compound & space group & system & method & remark & surface energy [J/m2] & expt. \\
\hline
Ni$_4$WTi(100) surface & C2/m, monoclinic & film thickness 11.7 Å & PBE & - & 2.5 & - \\
rhodium silicide (RhSi) & P2$_1$/c, monoclinic & (010) facet, film thickness 4.6 Å & PBE & - & 1.6 & - \\
TiNiGe2 & Pmn21 & (100) surface, 3.9 Å film & r2SCAN & - & 1.1 & - \\
Ni$_2$TiBaSb$_2$(11$\bar{2}$0) surface & R3m, rhombohedral & film thickness 6.4 Å & PBEsol & - & 1.1 & - \\
Nb$_2$AsP(010) surface & Imm2, orthorhombic & film thickness 6.9 Å & PET-OMat-S (machine-learned potential) & - & 2.3 & - \\
rutile tin dioxide(110) surface & - & film thickness 6.7 Å & PET-OMAD-S+D3(BJ) (machine-learned potential) & - & 1.4 & - \\
TiLaKO$_4$(100) surface & P4/nmm, tetragonal & film thickness 7.6 Å & r2SCAN & - & 0.9 & - \\
Ga2CO & P3m1 & (11-20) surface, 5.0 Å film & WC & doubtful: it includes the strain energy of another functional's geometry & 1.4 & - \\
SnHfO$_4$(100) surface & Cmmm, orthorhombic & film thickness 6.8 Å & r2SCAN & - & 1.0 & - \\
α-trititanium pentoxide(001) surface & - & film thickness 9.9 Å & MACE-MPA-0 (machine-learned potential) & - & 0.8 & - \\
Au$_3$Li(111) surface & Pm$\bar{3}$m, cubic & film thickness 9.2 Å & MS2 & doubtful: it includes the strain energy of another functional's geometry & 1.1 & - \\
antifluorite potassium sulphide(111) surface & - & film thickness 8.6 Å & LDA & - & 0.3 & - \\
rhombohedral BiAlO3 & R3c & (11-20) surface, 8.1 Å film & PBEsol & doubtful: it includes the strain energy of another functional's geometry & 1.3 & - \\
corundum-type titanium(III) oxide(0001) surface & R$\bar{3}$c, rhombohedral & film thickness 7.0 Å & AM05 & - & 1.8 & - \\
Sc4AlInN6 & Cmmm & (010) surface, 20.2 Å film & LDA (VWN) & doubtful: it includes the strain energy of another functional's geometry & 1.3 & - \\
MnP-type nickel monosilicide(100) surface & Pnma, orthorhombic & film thickness 10.3 Å & PBE & - & 2.1 & - \\
theta-CuAl$_2$(100) surface & I4/mcm, tetragonal & film thickness 12.1 Å & PBEsol+D3(BJ) & doubtful: it includes the strain energy of another functional's geometry & 2.1 & - \\
FeMoP(100) surface & Pnma, orthorhombic & film thickness 8.8 Å & MACE-MPA-0 (machine-learned potential) & - & 2.7 & - \\
K$_2$ClI(11$\bar{2}$0) surface & R$\bar{3}$m, rhombohedral & film thickness 9.1 Å & WC & - & 0.2 & - \\
WSiGe(010) surface & Pmmn, orthorhombic & film thickness 8.1 Å & MACE-MPA-0 (machine-learned potential) & - & 1.7 & - \\
NaBH4 & P42/nmc & (001) surface, 5.8 Å film & PET-OMat-S (machine-learned potential) & - & 0.1 & - \\
In4AlP5 & R3m & (11-20) surface, 4.1 Å film & PBEsol & doubtful: it includes the strain energy of another functional's geometry & 0.6 & - \\
CoTiSi(001) surface & Pnma, orthorhombic & film thickness 10.3 Å & PET-OMat-S (machine-learned potential) & - & 2.5 & - \\
B1 hafnium carbide(001) surface & - & film thickness 4.6 Å & PBE & doubtful: it includes the strain energy of another functional's geometry & 1.9 & HfC (phase not stated): mean surface energy = 1.825 J/m² (1773 K, multiphase equilibrium) \\
FeCoNi & C2/m & (100) surface, 11.9 Å film & MACE-MPA-0 (machine-learned potential) & - & 1.9 & - \\
θ-aluminum oxide(001) surface & C2/m, monoclinic & film thickness 5.5 Å & PET-OMat-S (machine-learned potential) & - & 0.9 & Al2O3 (phase not stated): mean surface energy = 0.905 J/m² (polycrystal) \\
hafnium germanate (HfGeO$_4$) & I4$_1$/a, tetragonal & (001) facet, film thickness 5.3 Å & PBE & - & 0.9 & - \\
zirconium titanate (ZrTiO$_4$) & P2$_1$2$_1$2, orthorhombic & (010) facet, film thickness 10.3 Å & PET-MAD-S 1.6 (machine-learned potential) & - & 1.3 & - \\
TiHfN$_2$(110) surface & P4/mmm, tetragonal & film thickness 4.4 Å & PBEsol & - & 1.6 & - \\
hcp magnesium(0001) surface & - & film thickness 12.8 Å & PBE & doubtful: it includes the strain energy of another functional's geometry & 0.5 & Mg (P63/mmc): mean surface energy = 0.79 J/m² \\
sellaite (magnesium fluoride) & - & (001) facet, film thickness 10.7 Å & PBEsol & - & 1.0 & - \\
WNb$_2$CN$_2$(010) surface & Amm2, orthorhombic & film thickness 8.9 Å & PET-OMat-S (machine-learned potential) & - & 2.8 & - \\